compound	symmetry	system	theory	remark	electron affinity [eV]
CrThS3	Pnma, orthorhombic	(001) surface plane, 8.8 Å thick	r²SCAN	not the ground state	4.23
AuCaSb	-	thin film exposing the (10-10) face, approximately 8 Å thick	N12-SX	doubtful: this k-mesh is coarse for a metal	3.71
CuAuSeS3	P21/m, monoclinic	(001) surface plane, 15.3 Å thick	r²SCAN	-	4.63
ScSiTe3	P-31m, trigonal	2D sheet, 1-layer-thick film	rev-vdW-DF2	-	4.90
ZrLu2O5	Cmcm, orthorhombic	(001) surface plane, 16.1 Å thick	r2SCAN+D3(BJ)	-	1.07
Rb4CsBr5	I4/mmm, tetragonal	(001) surface plane, 17.3 Å thick	HSE	-	1.28
Sc2PBi	R-3m, rhombohedral	(11-20) surface plane, 3.8 Å thick	HSE	doubtful: this k-mesh is coarse for a metal	3.74
Zn2MgN2	P-3m1, trigonal	(11-20) surface plane, 6.6 Å thick	LDA	-	4.03
MnPbTeO6	P312	(11-20) surface, 5.1 Å film	r2SCAN+rVV10	not the ground state	5.19
LiCl	-	thin film exposing the (110) face, thickness ~12 Å, Ag replacing the outermost Li atoms	PBEsol+D3(BJ)	-	4.06
Zn3Mg2SSe4	Cm, monoclinic	(010) surface plane, 4.0 Å thick	HSEsol	-	3.04
TlFeBr3	Pnma	(010) surface, 7.6 Å film	GGA-PBEsol	-	4.45
MgCaSbI	-	2D sheet	r²SCAN	-	3.53
Cu2NaKTe2	P-3m1, trigonal	(11-20) surface plane, 6.6 Å thick	HSE	-	2.56
ThOHCl	R-3m, rhombohedral	2D sheet, N = 2 layers	r²SCAN	-	3.81
ZnCd2SSe2	Cmc21, orthorhombic	(110) surface plane, 6.2 Å thick	HISS	-	3.43
SnK2Br4	C2/m, monoclinic	(001) surface plane, 15.7 Å thick	HISS	-	2.57
LaSeO3F	P-1, triclinic	(010) surface plane, 13.4 Å thick	r2SCAN+D3(BJ)-ATM	-	1.22
Ga2In6TeSe7	-	2D sheet	HISS	doubtful	3.90
InAlAsSb	Pmn21	(100) surface, 19.5 Å film	HSE12	-	3.63
trirutile VTa2O6	-	(100) surface plane, 4.8 Å thick	HSE	not the ground state	4.02
Ge3AsP2	C2/m, monoclinic	2D sheet, N = 2 layers	sX-LDA	-	4.08
RuPS	P21/c, monoclinic	(001) surface plane, 10.8 Å thick	MVS	-	5.00
Zn3Hg2Se3Te2	R3m, rhombohedral	(11-20) surface plane, 8.5 Å thick	GGA-PBEsol	-	4.20